rhombohedral PtSrBaGe (R3m) by SevenNet-l3i5 (machine-learned potential) -> lowest optical phonon frequency at Γ (imaginary shown as negative) 51.20 cm-1
hexagonal Ga$_{3}$Nb$_{3}$Ti$_{7}$Sb$_{3}$ (P-62m), lead incorporated on the antimony sublattice, 1 in 6 by r²SCAN -> lattice parameter c 5.287 Å, average bond length at the dopant site (11 nearest neighbors) 2.923 Å, lattice volume change on a per-atom basis 0.292 %
Pd2ZnIn (Fm-3m), (110) surface, 4.4 Å film by r²SCAN -> D(E) averaged from about 0.2 eV below to about 0.2 eV above E$_{F}$ 0.418 states/eV per atom
Zr3Ti2Ag (P4/mmm), (110) surface, 6.5 Å film by WC (remark: doubtful) -> D(E) averaged from about 0.2 eV below to about 0.2 eV above E$_{F}$ 1.543 states/eV per atom